DFT results

At the r2SCAN+SOC level, Co2PdPt4Cu (space group P4mm, tetragonal) shows an orbital moment of Pd for c-axis magnetisation of 0.018 Bohr magnetons, an orbital moment of Cu for c-axis magnetisation of -0.005 Bohr magnetons, a m_orb(Pd) for M ∥ a of -0.007 Bohr magnetons and a m_orb(Cu) for M ∥ a of -0.011 Bohr magnetons.
At the r2SCAN+SOC level, Ba2CoZn4 (space group I4/mmm, tetragonal) shows an orbital moment μL of Co with magnetisation parallel to [110] of 0.068 Bohr magnetons and an orbital moment of Co for c-axis magnetisation of 0.054 Bohr magnetons.
At the r2SCAN+SOC level, MnAuZn4 (space group P6/mmm, hexagonal) shows an orbital moment of Mn for c-axis magnetisation of 0.012 Bohr magnetons and a m_orb(Mn) for M ∥ a of 0.007 Bohr magnetons.
According to r2SCAN+SOC, Hf2NbMn (space group P4/mmm) has an orbital moment of Hf for c-axis magnetisation of -0.013 Bohr magnetons, an orbital moment of Mn for c-axis magnetisation of -0.026 Bohr magnetons and a m_orb(Hf) for M ∥ a of -0.037 Bohr magnetons.
According to r2SCAN+SOC, TlAgTcBr6 (space group P312, trigonal) has a technetium orbital moment m_orb for the [0 0.11 1] spin direction of 0.033 Bohr magnetons, a bromine orbital moment m_orb for the [0 0.11 1] spin direction of 0.003 Bohr magnetons, a technetium orbital moment m_orb for the [0 1 −0.12] spin direction of 0.034 Bohr magnetons and a bromine orbital moment m_orb for the [0 1 −0.12] spin direction of 0.003 Bohr magnetons.
According to r2SCAN+SOC, Zr2MnPt3Si4 (space group P-4m2, tetragonal) has an orbital moment of Zr for c-axis magnetisation of -0.004 Bohr magnetons and an orbital moment of Mn for c-axis magnetisation of 0.026 Bohr magnetons.
At the r2SCAN+SOC level, NbFeSi (space group Pnma) shows a Nb orbital moment for magnetization along the b axis of -0.002 Bohr magnetons, a Fe orbital moment for magnetization along the b axis of 0.068 Bohr magnetons, a m_orb(Nb) for M ∥ a of -0.002 Bohr magnetons and a m_orb(Fe) for M ∥ a of 0.064 Bohr magnetons.
At the r2SCAN+SOC level, Zr6MnP2 (space group P-62m, hexagonal) shows an orbital moment of Mn for c-axis magnetisation of -0.004 Bohr magnetons and an orbital moment μL of Mn with magnetisation parallel to [120] of -0.008 Bohr magnetons.